PbZnTe2 (space group P4/mmm) | SOGGA | average DOS within approximately ±0.2 eV of the Fermi level 0.295 states/eV per atom | ⟨vF⟩ 6.276 10⁵ m/s | G_VRH 22.44 GPa | aggregate Young's modulus Y (VRH) 58.75 GPa | elastic stiffness c11 77.08 GPa | elastic stiffness c12 48.83 GPa
TaCr8 (space group I4/mmm) | TPSS | average DOS within approximately ±0.2 eV of the Fermi level 0.625 states/eV per atom
monoclinic Hf2 Pt1 Si2 (space group C2/m) | PBEsol | average DOS within approximately ±0.2 eV of the Fermi level 0.444 states/eV per atom | G_VRH 74.32 GPa | aggregate Young's modulus Y (VRH) 196.2 GPa | Poisson's ratio (Hill) 0.320 | longitudinal sound velocity vl (polycrystalline) 4.771 km s⁻¹ | transverse wave speed cT in a polycrystalline solid 2.456 km s⁻¹
trigonal Al1 Co2 Sn2 (space group P-3m1) | PBEsol | average DOS within approximately ±0.2 eV of the Fermi level 0.347 states/eV per atom
2H-TaSe₂, -1.2% [1-100] uniaxial strain | r2SCAN+D3(BJ) | average DOS within approximately ±0.2 eV of the Fermi level 0.774 states/eV per atom | strain energy 1.453 meV atom⁻¹ | σ (uniaxial, tension positive) -1.770 GPa
BaHgZn2 (space group R3m) | r2SCAN | average DOS within approximately ±0.2 eV of the Fermi level 0.702 states/eV per atom | ⟨vF⟩ 4.528 10⁵ m/s
Ti3V2C3N2 (space group I4/mmm) | r2SCAN+SOC | average DOS within approximately ±0.2 eV of the Fermi level 0.431 states/eV per atom
tetragonal Ta1 V7 (space group I4/mmm), sheared by +1.5% between the [001] and [100] axes | HSE12s+SOC | average DOS within approximately ±0.2 eV of the Fermi level 1.367 states/eV per atom
trigonal Mn2 Rh3 Sb1 (space group P-3m1), +1.5% equibiaxial strain in (0001) | mBEEF | average DOS within approximately ±0.2 eV of the Fermi level 0.294 states/eV per atom | spin polarization near the Fermi level 74.45 % | largest on-site spin moment 4.067 μB
VTaCoSi2 (space group I-4m2), on the lattice of ZrTaCoSi2 | MS0 | average DOS within approximately ±0.2 eV of the Fermi level 0.525 states/eV per atom | spin polarization near the Fermi level 12.74 % | largest on-site spin moment 2.186 μB
tetragonal Ir2 La1 Zn2 (space group I4/mmm), sheared by +3.6% between the [100] and [001] axes | BLYP | average DOS within approximately ±0.2 eV of the Fermi level 0.430 states/eV per atom | strain energy 1.542 meV atom⁻¹ | tangential stress 0.622 GPa
orthorhombic Mo1 W2 (space group Cmcm), +1.6% equibiaxial strain in (001) | HSE06 | average DOS within approximately ±0.2 eV of the Fermi level 0.360 states/eV per atom
orthorhombic Cr5 Ta3 (space group Cmmm), uniaxial strain ∥ [010]: +3%, transverse dimensions constant | revTPSS | average DOS within approximately ±0.2 eV of the Fermi level 0.736 states/eV per atom
tetragonal Al5 Pt2 Ti1 (space group I4/mmm), uniaxial strain ∥ [100]: +2.4%, transverse dimensions constant | r2SCAN | average DOS within approximately ±0.2 eV of the Fermi level 0.285 states/eV per atom | strain energy 5.843 meV atom⁻¹ | σ (uniaxial, tension positive) 5.064 GPa
C15 NbCr₂ (space group Fd-3m) | rVV10 | average DOS within approximately ±0.2 eV of the Fermi level 1.193 states/eV per atom
tetragonal Nb1 O6 Pb1 Sn2 (space group P4mm) | LDA | average DOS within approximately ±0.2 eV of the Fermi level 0.151 states/eV per atom
monoclinic Ag3 Ir2 Ni1 (space group C2/m) | vdW-DF3-opt1 | average DOS within approximately ±0.2 eV of the Fermi level 1.234 states/eV per atom
monoclinic As3 Mo1 Nb1 (space group C2/m), -1.6% equibiaxial strain in (100) | PBEsol | average DOS within approximately ±0.2 eV of the Fermi level 0.484 states/eV per atom | strain energy 7.616 meV atom⁻¹ | average in-plane stress (tensile positive) -4.396 GPa
orthorhombic Hf3 In1 O1 (space group Cmcm), +3% biaxial strain parallel to (001), zero out-of-plane strain | PBEsol | average DOS within approximately ±0.2 eV of the Fermi level 0.502 states/eV per atom | strain energy 30.49 meV atom⁻¹ | average in-plane stress (tensile positive) 8.812 GPa
Cr6AlSi (space group P4/mmm) | LDA (remark: doubtful) | average DOS within approximately ±0.2 eV of the Fermi level 0.735 states/eV per atom | spin polarization near the Fermi level -35.38 % | largest on-site spin moment 1.568 μB
orthorhombic La3 N1 Si1 (space group Cmcm) | PBEsol | average DOS within approximately ±0.2 eV of the Fermi level 0.946 states/eV per atom
tetragonal Nb1 Ru4 V1 Zn2 (space group P4/mmm), +1% [110] uniaxial strain | optPBE-vdW | average DOS within approximately ±0.2 eV of the Fermi level 0.642 states/eV per atom | strain energy 1.186 meV atom⁻¹ | σ (uniaxial, tension positive) 2.652 GPa
tetragonal Al1 Rh2 Ta1 (space group P4/mmm), -2% [110] uniaxial strain | optB88-vdW | average DOS within approximately ±0.2 eV of the Fermi level 0.498 states/eV per atom | ⟨vF⟩ 6.027 10⁵ m/s
TiIr (space group P4/mmm), +1.6% uniaxial strain along [110], other dimensions held | MN15-L | average DOS within approximately ±0.2 eV of the Fermi level 0.929 states/eV per atom | ⟨vF⟩ 4.331 10⁵ m/s